DFT results

reduced-density amorphous InGaZnO4 (ρ = 5.24 g cm⁻³), O atom (bonded to 3 Ga; 3.87 Å from the defect) at an O vacancy (charge 0; the missing O was bonded to 2 In and 1 Ga; nearest metals In at 1.7 Å, In at 1.8 Å, Ga at 2.2 Å, Ga at 2.9 Å and In at 3.4 Å) by r2SCAN (remark: such values missed their lab check; a learned potential made the glass) => ¹⁷O QCC (C_Q) 4.83 MHz, electric-field-gradient (EFG) asymmetry η 0.38